First-principles data

## YZr4N4(2 0 1) (C2/m, no. 12)
r2SCAN meta-GGA results
work function: 2.91 eV

## Y3Au (Pnma), (111) surface
r2SCAN meta-GGA results
work function: 2.96 eV

## Y2FeCo2 (Immm), (013) surface
r2SCAN meta-GGA results
work function: 3.46 eV

## Hf3Ni7 (P-1), (1-10) surface, no spin
r2SCAN meta-GGA results
work function: 4.29 eV

## Zr5Al3N(10-12) (P6_3/mcm, no. 193)
DFT-LDA results
work function: 4.24 eV

## BaPt2As2(1 1 1) (P4/nmm, no. 129)
r2SCAN meta-GGA results
work function: 3.68 eV

## MnP-type NiSi (Pnma), (111) surface, no spin
r2SCAN meta-GGA results
work function: 4.73 eV
lab value: NiSi (Pnma): work function 4.84 eV

## Fe5Ni2 (I4/mmm), (107) surface
r2SCAN meta-GGA results
work function: 4.84 eV

## A15 Nb3Ga(3 1 0)
DFT (PBEsol) results
work function: 4.12 eV

## MnFe4Ga(1 0 -3) (P-1, no. 2)
r2SCAN meta-GGA results
work function: 4.61 eV

## ZrTi2 (P6/mmm), (10-11) surface
r2SCAN meta-GGA results
work function: 3.75 eV

## BaPd2In(1 0 2) (Pnma, no. 62)
r2SCAN meta-GGA results
work function: 2.55 eV